Computed values

cubic UIr2Zn20 (space group Fd-3m, cubic); r2SCAN; mean Bader charge (U): 1.24 e; mean Bader charge (Ir): -1.31 e; mean Bader charge (Zn): 0.07 e
SrLaIn6 (space group P4/mmm); r2SCAN; mean Bader charge (Sr): 1.24 e; mean Bader charge (La): 1.23 e; mean Bader charge (In): -0.41 e
orthorhombic MgRuO4 (space group Pnc2, orthorhombic); r2SCAN; mean Bader charge (Mg): 1.77 e; mean Bader charge (Ru): 2.27 e; mean Bader charge (O): -1.01 e
tetragonal Sc2MgCSb (space group P4/mmm, tetragonal); r2SCAN; mean Bader charge (Sc): 1.56 e; mean Bader charge (Mg): 1.61 e; mean Bader charge (C): -2.58 e; mean Bader charge (Sb): -2.15 e
BaPt5Au7 (space group Imm2); r2SCAN; mean Bader charge (Ba): 1.41 e; mean Bader charge (Pt): -0.20 e; mean Bader charge (Au): -0.06 e
monoclinic CaCuZn (space group C2/m, monoclinic); r2SCAN; mean Bader charge (Ca): 1.34 e; mean Bader charge (Cu): -0.80 e; mean Bader charge (Zn): -0.55 e
SrMg2Ag2 (space group I4/mmm); r2SCAN; mean Bader charge (Sr): 1.37 e; mean Bader charge (Mg): 1.23 e; mean Bader charge (Ag): -1.91 e
monoclinic AgCuF4 (space group C2/c, monoclinic); r2SCAN+U; mean Bader charge (Ag): 1.30 e; mean Bader charge (Cu): 1.45 e; mean Bader charge (F): -0.69 e
ScCrTaO6 (space group P42nm); r2SCAN+U; mean Bader charge (Sc): 2.14 e; mean Bader charge (Cr): 2.13 e; mean Bader charge (Ta): 3.04 e; mean Bader charge (O): -1.22 e
TbRuAsO (space group P4/nmm); r2SCAN; mean Bader charge (Tb): 2.08 e; mean Bader charge (Ru): -0.23 e; mean Bader charge (As): -0.45 e; mean Bader charge (O): -1.40 e
rhombohedral PbTa3(PO4)6 (space group R3, rhombohedral); r2SCAN; mean Bader charge (Pb): 1.96 e; mean Bader charge (Ta): 3.17 e; mean Bader charge (P): 3.91 e; mean Bader charge (O): -1.46 e
tetragonal Zr6RuZn (space group I4/mmm, tetragonal); r2SCAN; mean Bader charge (Zr): 0.54 e; mean Bader charge (Ru): -1.97 e; mean Bader charge (Zn): -1.00 e
Ba2AgO2F2 (space group I4/mmm); r2SCAN; mean Bader charge (Ag): 0.80 e; mean Bader charge (Ba): 1.63 e; mean Bader charge (O): -1.18 e; mean Bader charge (F): -0.86 e
orthorhombic Rb2NaGaAs2 (space group Ibam, orthorhombic); r2SCAN+rVV10; mean Bader charge (Rb): 0.72 e; mean Bader charge (Na): 0.79 e; mean Bader charge (Ga): 0.61 e; mean Bader charge (As): -1.42 e
rhombohedral Pr2Fe17N3 (space group R-3m, rhombohedral); r2SCAN; mean Bader charge (Pr): 1.62 e; mean Bader charge (Fe): 0.08 e; mean Bader charge (N): -1.51 e
orthorhombic HfNbGa2 (space group Amm2, orthorhombic); r2SCAN; mean Bader charge (Hf): 1.40 e; mean Bader charge (Nb): 0.73 e; mean Bader charge (Ga): -1.06 e
tetragonal MnCuAl (space group P4/nmm, tetragonal); r2SCAN; mean Bader charge (Mn): -0.21 e; mean Bader charge (Cu): -0.74 e; mean Bader charge (Al): 0.96 e
tetragonal Ba5Sn3 (space group I4/mcm, tetragonal); r2SCAN; mean Bader charge (Ba): 1.13 e; mean Bader charge (Sn): -1.89 e
CsRbSeS (space group P3m1); r2SCAN+rVV10; mean Bader charge (Cs): 0.78 e; mean Bader charge (Rb): 0.79 e; mean Bader charge (Se): -0.68 e; mean Bader charge (S): -0.89 e
orthorhombic La4PdSn8 (space group Pmm2, orthorhombic); r2SCAN; mean Bader charge (La): 1.43 e; mean Bader charge (Pd): -1.01 e; mean Bader charge (Sn): -0.59 e
Sr8Al7 (space group P213); r2SCAN; mean Bader charge (Sr): 1.23 e; mean Bader charge (Al): -1.40 e
monoclinic CaAu3InAl (space group C2/c, monoclinic); r2SCAN; mean Bader charge (Ca): 1.45 e; mean Bader charge (Au): -1.30 e; mean Bader charge (In): 0.56 e; mean Bader charge (Al): 1.89 e
trigonal Ca2Ag4In3 (space group P-3m1, trigonal); r2SCAN; mean Bader charge (Ca): 1.36 e; mean Bader charge (Ag): -0.60 e; mean Bader charge (In): -0.11 e
cubic Ba2YNbO6 (space group Fm-3m, cubic); r2SCAN; mean Bader charge (Ba): 1.59 e; mean Bader charge (Y): 2.20 e; mean Bader charge (Nb): 2.87 e; mean Bader charge (O): -1.38 e
monoclinic CdC4O4·2H2O (space group P2_1/c, monoclinic); r2SCAN+rVV10; mean Bader charge (Cd): 1.42 e; mean Bader charge (H): 0.65 e; mean Bader charge (C): 0.88 e; mean Bader charge (O): -1.26 e
orthorhombic Fe5NiRh6 (space group Cmmm, orthorhombic); r2SCAN; mean Bader charge (Fe): 0.70 e; mean Bader charge (Ni): 0.16 e; mean Bader charge (Rh): -0.61 e
tetragonal La8CuMn7O24 (space group P4/mmm, tetragonal); r2SCAN+U; mean Bader charge (La): 2.17 e; mean Bader charge (Cu): 1.13 e; mean Bader charge (Mn): 1.83 e; mean Bader charge (O): -1.31 e
monoclinic Sr2PbPtO6 (space group P2_1/c, monoclinic); r2SCAN; mean Bader charge (Sr): 1.63 e; mean Bader charge (Pb): 2.05 e; mean Bader charge (Pt): 1.62 e; mean Bader charge (O): -1.15 e
tetragonal BaRh2P2 (space group I4/mmm, tetragonal); r2SCAN; mean Bader charge (Ba): 1.30 e; mean Bader charge (Rh): -0.18 e; mean Bader charge (P): -0.47 e
Zr4CuAu (space group P4/mmm); r2SCAN; mean Bader charge (Cu): -1.28 e; mean Bader charge (Au): -1.49 e
monoclinic TiNb5C4 (space group C2/m, monoclinic); r2SCAN; mean Bader charge (Ti): 1.75 e; mean Bader charge (Nb): 1.16 e; mean Bader charge (C): -1.89 e
orthorhombic YbF3 (space group Pnma, orthorhombic); r2SCAN; mean Bader charge (Yb): 2.38 e; mean Bader charge (F): -0.79 e